DFT results

We ran LDA+U on a two-dimensional (2D) nanosheet of SbVC2 and found that its theoretical VBM–CBM gap is 0.47 eV.
When HfSn2GeO8 (No. 35) is calculated with DFT (LDA), the unit-cell parameter a is 6.578 Å, the lattice parameter b is 6.610 Å, the c-axis lattice parameter is 6.229 Å, the D_calc is 7.560 g cm⁻³, the ⟨d_NN⟩ is 1.957 Å and the shortest Ge–X distance (X in the first shell) is 1.900 Å.
We ran GFN1-xTB (tight binding) on 2H-silicon carbide (+1.5% (0001) biaxial strain) and found that its strain-induced change in total energy is 7.574 meV/atom and its half-trace of the in-plane stress tensor (compression negative) is 6.971 GPa.
When AlN (P63/mmc) (started as NiAs type) is calculated with PBE+D3(BJ) (remark: doubtful: it includes the strain energy of another functional's geometry), the E_form is -1.21 eV atom⁻¹. In experiments on AlN (P63mc), the formation enthalpy is -1.66 eV/atom (298 K).